Simulation summary

SrZn2AlSi (Imm2) / GGA-PBEsol / bulk modulus B 68 GPa